Relaxed structures from a DFT study of the aqueous cleavage of the Mo-N bond of MoO2(OH)-NHMoO2OH (a cluster model of the oxidised surface of a nitride of Mo) by H2O2 (keeping its O-O bond); 3 further explicit waters

They can include metastable forms and fragments. Learned potentials proposed many of the starting structures.

The reactants' complex (11 H, 2 Mo, 1 N and 11 O atoms, singlet), relaxed in B3LYP-D4 in a continuum of water:
25
pbc="F F F"
O -3.046 1.008 -2.011
Mo -1.416 1.352 -1.589
O -1.307 1.779 0.1
O -0.807 2.612 -2.584
N -0.285 -0.39 -1.924
Mo 1.752 -0.427 -1.416
O 2.33 1.183 -1.209
O 2.626 -1.209 -2.663
O 1.869 -1.327 0.081
O -1.321 -2.265 0.011
O -0.263 -3.098 0.52
O -1.462 -0.305 1.88
O 1.209 2.273 1.148
O 1.092 -0.004 2.223
H -2.104 -0.256 2.605
H -0.388 -0.658 -2.914
H 0.546 -2.568 0.327
H -0.722 -1.151 -1.352
H -1.469 -1.613 0.747
H 1.742 2.061 0.351
H -1.6 0.496 1.318
H 1.188 0.975 1.85
H 0.287 2.288 0.8
H 1.46 -0.58 1.482
H 0.09 -0.176 2.216

The products' complex (11 H, 2 Mo, 1 N and 11 O atoms, singlet), relaxed in B3LYP-D4 in a continuum of water:
25
pbc="F F F"
O -2.211 0.607 -0.435
Mo -1.641 1.128 1.14
O -2.056 -0.185 2.194
O -2.52 2.491 1.7
N 0.403 0.906 1.938
Mo 1.733 -0.742 -1.526
O 1.525 -1.143 0.138
O 0.406 -1.32 -2.473
O 1.469 1.17 -1.527
O 3.505 -0.353 -2.306
O 3.23 -1.779 -2.119
O -0.348 2.532 -0.132
O -1.824 -1.811 -1.149
O -0.804 -2.465 1.077
H 0.897 0.194 1.374
H 0.387 0.565 2.903
H 2.118 1.737 -1.974
H 0.105 3.264 0.317
H -1.241 -1.786 1.638
H -1.02 -1.719 -1.746
H -2.068 -0.84 -0.915
H 0.971 1.758 1.914
H -1.445 -2.18 -0.248
H 0.086 -2.094 0.896
H 0.343 2.063 -0.68

An intermediate (11 H, 2 Mo, 1 N and 11 O atoms, singlet), relaxed in B3LYP-D4 in a continuum of water:
25
pbc="F F F"
O 2.99 2.642 -1.539
Mo 2.16 1.322 -0.818
O 3.282 0.116 -0.301
O 1.172 1.878 0.512
N 0.882 0.459 -2.211
Mo -0.989 -0.496 -1.484
O -0.031 -1.767 -0.846
O -1.572 -0.879 -3.034
O -1.38 1.323 -0.966
O -3.632 -0.047 -0.38
O -2.52 -0.949 -0.293
O -1.857 -0.467 2.332
O 0.614 0.14 2.395
O 1.847 -1.757 1.234
H -2.093 -0.737 1.412
H 0.599 1.186 -2.881
H -0.861 1.735 -0.25
H -0.392 -0.101 2.377
H 1.403 -0.244 -2.751
H -2.055 -1.236 2.891
H 2.529 -1.223 0.77
H 1.125 -0.673 1.998
H 0.772 0.878 1.725
H 1.19 -1.935 0.527
H -3.183 0.831 -0.419

An intermediate (11 H, 2 Mo, 1 N and 11 O atoms, singlet), relaxed in B3LYP-D4 in a continuum of water:
25
pbc="F F F"
O 1.298 -2.714 1.442
Mo 0.312 -1.351 1.705
O -1.074 -1.947 2.488
O 1.163 -0.396 3.123
N -0.559 -1.518 -0.308
Mo -0.501 -0.036 -1.929
O -1.227 -0.451 -3.41
O 1.285 -0.771 -2.076
O -0.033 1.613 -1.922
O -2.169 0.244 -0.819
O -2.897 1.352 -1.378
O 1.022 2.391 0.525
O -0.809 0.647 1.51
O 1.909 -0.171 0.532
H 0.703 2.413 -0.402
H -1.545 -1.738 -0.138
H -0.213 1.403 1.285
H -0.154 -2.378 -0.694
H -3.584 0.905 -1.908
H -1.49 0.64 0.797
H 1.401 -1.718 -2.261
H 2.071 -0.08 2.975
H 1.948 -0.418 -0.421
H 1.365 3.272 0.735
H 1.774 0.807 0.546

An intermediate (11 H, 2 Mo, 1 N and 11 O atoms, singlet), relaxed in B3LYP-D4 in a continuum of water:
25
pbc="F F F"
O 1.041 3.996 -0.602
Mo -0.396 3.047 -0.698
O -1.383 3.613 -1.995
O -1.282 3.089 0.795
N 0.12 1.065 -1.087
Mo 1.631 0.117 0.201
O 2.929 0.652 -0.754
O 1.462 1.239 1.464
O 1.317 -1.496 -1.434
O 2.457 -1.379 1.122
O 1.875 -1.881 2.325
O -1.859 0.724 2.133
O -1.098 -2.629 -0.935
O -0.211 -0.92 0.957
H -1.724 1.588 1.681
H -0.74 0.502 -1.052
H -0.682 -1.556 0.362
H 0.457 0.996 -2.055
H 0.908 -1.784 2.147
H 0.46 -1.989 -1.421
H -2.798 0.516 2.013
H -1.871 -2.402 -1.476
H 1.46 -1.21 -2.351
H -0.892 -0.319 1.402
H -1.182 -3.577 -0.741

An intermediate (11 H, 2 Mo, 1 N and 11 O atoms, singlet), relaxed in B3LYP-D4 in a continuum of water:
25
pbc="F F F"
O 2.12 1.921 1.277
Mo 1.067 1.827 -0.083
O 1.02 3.335 -0.896
O 1.585 0.56 -1.176
N -0.846 1.377 0.631
Mo -1.357 -0.674 1.101
O -0.508 -0.568 2.609
O -0.655 -2.047 0.271
O -3.007 -0.943 1.494
O -2.114 -0.325 -1.126
O -2.723 0.931 -1.461
O 2.238 -0.735 2.32
O 1.921 -1.748 0.035
O -0.281 -0.492 -2.911
H -0.976 1.921 1.496
H -1.541 1.728 -0.047
H 2.129 -1.38 1.002
H -1.395 -0.43 -1.852
H -3.672 0.722 -1.38
H 1.287 -0.72 2.585
H 0.485 -0.127 -2.412
H 0.939 -2.005 0.085
H 1.912 -0.916 -0.534
H 2.415 0.2 2.084
H -0.045 -1.412 -3.111

An intermediate (11 H, 2 Mo, 1 N and 11 O atoms, singlet), relaxed in B3LYP-D4 in a continuum of water:
25
pbc="F F F"
O -1.367 -0.908 2.35
Mo -1.787 -1.483 0.774
O -3.044 -2.651 0.869
O -0.397 -2.153 -0.014
N -2.437 0.163 -0.376
Mo -0.988 1.046 -1.668
O -1.208 -0.234 -2.773
O -1.623 2.427 -2.415
O 0.852 1.203 -1.521
O -0.703 2.129 0.338
O -1.847 2.447 1.142
O 1.914 -0.638 -0.059
O 0.778 0.883 1.942
O 4.293 -1.824 -0.656
H 2.765 -1.096 -0.275
H -2.791 0.888 0.269
H 4.257 -2.351 -1.47
H -3.229 -0.151 -0.951
H -2.005 3.379 0.902
H 1.353 0.352 1.341
H 1.203 -1.318 -0.058
H 0.129 0.232 2.287
H 1.355 0.465 -1.019
H 4.583 -2.45 0.026
H -0.057 1.644 1.015

An intermediate (11 H, 2 Mo, 1 N and 11 O atoms, singlet), relaxed in B3LYP-D4 in a continuum of water:
25
pbc="F F F"
O -3.205 -1.605 0.702
Mo -1.566 -1.391 0.233
O -1.199 -2.554 -0.995
O -0.57 -1.564 1.657
N -1.523 0.574 -0.49
Mo 0.327 1.501 -1.243
O 0.183 0.654 -2.709
O -0.434 2.999 -1.474
O 2.188 1.893 -1.216
O 1.033 -0.61 -0.446
O 1.805 -0.747 0.747
O 0.617 1.738 0.959
O -1.171 1.085 2.789
O 1.411 -2.662 -1.895
H -0.106 1.578 1.639
H -1.923 1.174 0.242
H 1.507 -2.47 -2.842
H -2.187 0.633 -1.273
H 1.117 -1.149 1.343
H -0.927 1.357 3.687
H 1.34 1.141 1.239
H -1.019 0.12 2.758
H 2.522 2.555 -0.587
H 0.459 -2.868 -1.763
H 1.32 -1.381 -1.061

The products' complex (11 H, 2 Mo, 1 N and 11 O atoms, singlet), relaxed in B3LYP-D4 in a continuum of water:
25
pbc="F F F"
O -0.766 -1.899 1.473
Mo 0.868 -1.061 1.865
O 2.052 -2.284 1.748
O 0.725 -0.765 3.533
N 2.452 0.476 1.669
Mo -2.391 -0.352 -1.493
O -2.611 0.686 -0.14
O -2.032 -1.958 -0.972
O -0.644 0.26 -2.104
O -3.047 0.075 -3.309
O -4.07 -0.46 -2.409
O -0.204 0.817 1.295
O 1.187 -0.928 -0.44
O 0.609 2.3 -0.726
H 3.277 0.203 2.212
H 2.16 1.398 2.006
H -0.444 0.197 -3.053
H -1.131 0.669 1.008
H 0.165 3.161 -0.768
H 0.536 -0.505 -1.051
H -1.16 -1.991 0.57
H 2.748 0.581 0.695
H 1.421 -1.781 -0.836
H 0.133 1.726 -1.368
H 0.164 1.435 0.593

The reactants' complex (11 H, 2 Mo, 1 N and 11 O atoms, singlet), relaxed in B3LYP-D4 in a continuum of water:
25
pbc="F F F"
O 1.678 -2.511 -0.348
Mo 0.39 -1.688 -1.146
O -1.032 -1.635 -0.137
O 0.031 -2.462 -2.635
N 0.988 0.277 -1.546
Mo 0.718 1.813 -0.004
O -0.396 1.738 1.296
O 1.196 3.411 -0.319
O 2.237 1.067 0.713
O -0.424 -0.473 2.942
O -1.546 -1.241 2.473
O -1.028 2.101 -1.27
O 2.12 -1.107 2.054
O -2.849 0.297 -0.98
H 2.221 0.187 1.263
H 1.998 0.242 -1.742
H -2.321 -0.482 -0.696
H 0.534 0.561 -2.423
H -1.305 -1.451 1.53
H 2.043 -1.764 1.331
H -0.908 2.351 -2.2
H 1.207 -1.032 2.42
H -1.766 1.398 -1.219
H -3.287 0.024 -1.802
H -0.502 0.378 2.445

The reactants' complex (11 H, 2 Mo, 1 N and 11 O atoms, singlet), relaxed in B3LYP-D4 in a continuum of water:
25
pbc="F F F"
O 0.546 -1.273 2.249
Mo -0.933 -1.31 1.327
O -2.256 -1.799 2.31
O -0.731 -2.555 0.125
N -1.412 0.108 -0.208
Mo -0.128 0.788 -1.842
O -1.42 1.406 -2.742
O 0.446 2.098 -0.902
O 1.117 0.545 -3.267
O 2.125 0.824 1.698
O 1.227 1.95 1.728
O -0.584 -1.379 -2.285
O -1.246 0.892 2.429
O 1.592 -0.371 -0.763
H -0.613 -1.978 -1.492
H -1.742 0.972 0.234
H 1.514 -1.327 -0.616
H -2.238 -0.291 -0.672
H 1 2.075 0.772
H -0.394 1.376 2.317
H 0.032 -1.784 -2.918
H -1.338 0.75 3.384
H 1.981 0.178 -3.011
H 1.893 0.024 0.087
H 1.564 0.08 2.057

The reactants' complex (11 H, 2 Mo, 1 N and 11 O atoms, singlet), relaxed in B3LYP-D4 in a continuum of water:
25
pbc="F F F"
O -2.428 -1.132 -0.148
Mo -0.98 -2.057 0.15
O -1.51 -3.538 0.854
O -0.227 -2.286 -1.398
N -0.115 -0.516 1.358
Mo 1.514 0.816 0.696
O 2.294 2.246 -0.297
O 2.533 -0.535 0.469
O 1.852 1.37 2.262
O -2.385 1.367 -0.908
O -1.749 1.262 -2.199
O 1.219 -2.956 0.901
O -0.346 2.124 0.63
O 0.727 0.362 -1.431
H 1.92 -2.285 0.768
H 0.291 -0.959 2.191
H -1.98 2.118 -2.606
H -0.876 0.075 1.707
H -2.478 0.394 -0.657
H -0.134 3.041 0.389
H 1.253 -3.183 1.844
H 2.25 2.176 -1.266
H -1.134 1.866 0.073
H -0.083 0.82 -1.757
H 0.572 -0.588 -1.625
